Calculated properties

- Sc4SSeTe4 in Cm, no. 8: HSEsol computed E_gap 1.2 eV
- chalcopyrite cadmium germanium arsenide, -2.4% biaxial strain in the (100) plane: GGA-PBEsol cell volume per atom 24 Å³ per atom